Computed values

amorphous AlOF, ligand transfer F* + Si(CH3)4 → CH3* + SiF(CH3)3, which hands CH3 to a top Al atom (originally bonded to 4 F and 2 O), 1.39 nm² cell by r²SCAN+rVV10 (remark: one site of one small amorphous model; the starting site has a lower form) => zero-point energy correction to the activation barrier, relative to the adsorbed state -0.02 eV, ZPE(TS) − ZPE(separated reactants) -0.02 eV, ZPE correction to E_ads before reaction 0 eV
2×1-reconstructed clean Si(001) surface at −3.0% biaxial in-plane strain, reaction Al (second layer) + Si (top layer) → Al (top layer) + Si (second layer) (direct exchange between the top two layers; the two bonded atoms swap places directly, with no adatom or vacancy to help), 2.22 nm² simulation cell by r²SCAN+rVV10 (remark: its electronic state is in doubt; the reference surface relaxed to a lower form) => ΔZPE‡ -0.05 eV
otherwise hydrogen-terminated Si(001) 2x1 surface with non-rebonded SB-type steps, reaction SiCl4(g) → SiCl3* + Cl* (dissociative adsorption) at two neighbouring atoms of a step's edge (bare Si and bare Si), 4.73 nm² simulation cell by r²SCAN+rVV10 => ΔZPE‡ (transition state minus adsorbed state) -0.02 eV, zero-point correction to ETS, with the separated reactants as the zero of energy -0.01 eV, ZPE(adsorbed state before reaction) − ZPE(separated reactants) 0.01 eV, ΔZPE of reaction (separated reactants → product) 0.03 eV
unpassivated, adsorbate-free Si(001) surface, 2×1, reaction SiH4(g) → SiH3* + H* (dissociative adsorption; SiH3 goes to the Si atom and H to the Ga atom) at the two atoms of one dimer (bare Si and bare Ga), 2.36 nm² simulation cell by r²SCAN+rVV10 => ΔZPE‡ (transition state minus adsorbed state) -0.04 eV, zero-point correction to ETS, with the separated reactants as the zero of energy 0.00 eV, ZPE(adsorbed state before reaction) − ZPE(separated reactants) 0.04 eV, ΔZPE of reaction (separated reactants → product) 0.01 eV
H-covered silicon (001) surface with 2×1 periodicity, apart from the reaction site, containing one P atom in the nearest like top-layer site not bonded to the reaction site, reaction Cl* + H* → HCl(g) (recombinative desorption) at neighbouring atoms of two dimers in one row (Si-Cl and Si-H), no H on P, 2.36 nm² surface cell by r²SCAN+rVV10 => ΔZPE‡ -0.09 eV, zero-point energy correction to the reaction energy to the separated products -0.08 eV
anatase TiO2(001) with a terminal hydroxyl coverage of 4.7 OH/nm², reaction O-H* + InMe3 → O-InMe2* + CH4 (first ligand exchange), 1.28 nm² simulation cell by r²SCAN+rVV10 => ΔZPE‡ (transition state minus adsorbed state) -0.09 eV, zero-point correction to ETS, with the separated reactants as the zero of energy -0.04 eV, ZPE(adsorbed state before reaction) − ZPE(separated reactants) 0.06 eV
TiN(111), with a full layer of NH in the places of the next N, reaction N-H* + SiMe3(NMe2) → N-SiMe3* + HNMe2 (first ligand exchange), 0.93 nm² simulation cell by r²SCAN+rVV10 => ΔZPE‡ (transition state minus adsorbed state) 0.02 eV, zero-point correction to ETS, with the separated reactants as the zero of energy 0.03 eV, ZPE(adsorbed state before reaction) − ZPE(separated reactants) 0.01 eV, zero-point energy correction to the reaction energy from the separated reactants to the separated products 0.07 eV
hydroxylated α-cristobalite SiO2(101) with 4.9 single silanols per nm², etch step (*NH)2(*O)SiF + HCl(g) → (*NH)(*O)SiClF···*NH2 (HCl adding across the Si-N back bond; NH in place of two of the site's O neighbours), in-plane supercell area: 1.63 nm2 by r²SCAN+rVV10 (remark: the saddle covers only part of the step) => zero-point energy correction to the activation barrier, relative to the adsorbed state 0.14 eV, ZPE(TS) − ZPE(separated reactants) 0.20 eV
otherwise H-terminated Si(001)-(2×1), reaction SiH3* + H* → SiH2* + H2(g) (elimination from an adsorbed fragment; the group's H leaves with the other site's H, and its Si atom bonds to that site) at neighbouring atoms of two dimers in one row (Ge-SiH3 and Ge-H), 2.36 nm² simulation cell by r²SCAN+rVV10 => ΔZPE‡ -0.14 eV, zero-point energy correction to the reaction energy to the separated products -0.14 eV
hydroxylated (-111) surface of monoclinic HfO2, bearing 2.3 terminal and 2.3 bridging OH groups per square nanometre, reaction (O)2Hf(NEtMe)2* + H2O → (O)2Hf(NEtMe)(OH)* + HNEtMe (co-reactant's ligand exchange; following O-H* + Hf(NEtMe)4 → O-Hf(NEtMe)3* + HNEtMe and then O-H* + O-Hf(NEtMe)3* → (O)2Hf(NEtMe)2* + HNEtMe; the grafted Hf is bonded to three O of the surface), 1.31 nm² simulation cell by r²SCAN+rVV10 => ΔZPE‡ (transition state minus adsorbed state) -0.11 eV, zero-point correction to ETS, with the separated reactants as the zero of energy -0.02 eV, ZPE(adsorbed state before reaction) − ZPE(separated reactants) 0.10 eV, zero-point energy correction to the reaction energy from the separated reactants to the separated products 0.11 eV
clean Cu2O(111) surface, ligand transfer O* + SF4 → O-SF3* + F*, which hands F to a top Cu atom (originally bonded to 1 O), in-plane supercell area: 1.24 nm2 by r²SCAN+rVV10 => zero-point energy correction to the activation barrier, relative to the adsorbed state -0.03 eV, ZPE(TS) − ZPE(separated reactants) -0.03 eV, ZPE correction to E_ads before reaction 0 eV
pristine MgO(100), etch step *OH + *OH → *O + H2O(g) (H2O forming from OH and a neighbouring OH; once the site has reacted with 2 HBr), lateral cell size: 1.41 nm² by r²SCAN+rVV10 (remark: the initial surface may have a lower form; the saddle covers only a later part of the step) => zero-point correction to the activation barrier -0.05 eV
bilayer-stepped 4H-SiC(000-1), otherwise H-saturated, reaction SiHCl3(g) → SiHCl2* + Cl* (dissociative adsorption) at two neighbouring atoms of a step's edge (bare Si and bare Si), 2.62 nm² simulation cell by r²SCAN+rVV10 (remark: its electronic state is in doubt) => ΔZPE‡ (transition state minus adsorbed state) -0.04 eV
otherwise H-covered GaN(0001), with one Sc atom in the nearest like top site that isn't bonded to the site, reaction NH3(g) + CH3* → NH2* + CH4(g) (exchange with a surface group; the molecule's H atom bonds to the surface group's C atom, and the rest of the molecule stays on the surface) at a surface Ga atom, H on three top atoms in four, a neighbouring Ga bears H, 1.05 nm² cell by r²SCAN+rVV10 (remark: the surface rearranged as it relaxed) => ΔZPE‡ (transition state minus adsorbed state) -0.16 eV, zero-point correction to ETS, with the separated reactants as the zero of energy -0.01 eV, ZPE(adsorbed state before reaction) − ZPE(separated reactants) 0.15 eV, zero-point energy correction to the reaction energy from the separated reactants to the separated products 0.06 eV
β-Si3N4(0001) with mixed NH2 (6.0 per nm²) and NH (6.0 per nm²) termination, reaction N-H* + N-Hf(NH2)3* → (N)2Hf(NH2)2* + NH3 (condensation; following N-H* + HfCl4 → N-HfCl3* + HCl and then N-HfCl3* + NH3 → N-HfCl2(NH2)* + HCl and then N-HfCl2(NH2)* + NH3 → N-HfCl(NH2)2* + HCl and then N-HfCl(NH2)2* + NH3 → N-Hf(NH2)3* + HCl; the grafted Hf is bonded to one N and two NH2 of the surface), 1.50 nm² simulation cell by r²SCAN+rVV10 => ΔZPE‡ -0.13 eV, zero-point energy correction to the reaction energy to the separated products -0.10 eV
AlN(10-10), with one NH2 on each top Al and one H on each top N, reaction N-H* + N-AlMeCl* → (N)2AlCl* + CH4 (later ligand exchange; following N-H* + AlMe2Cl → N-AlMeCl* + CH4; the grafted Al is bonded to one N and one NH2 of the surface), 0.93 nm² cell by r²SCAN+rVV10 => ΔZPE‡ -0.12 eV